When Cs2Rb2Na8As3P (Fmm2) is calculated with WC (remark: doubtful: it includes the strain energy of another functional's geometry), the ΔE_mix vs. Pmm2 CsRbNa4As2 and Pmm2 CsRbNa4P2 is 0.224 meV/atom.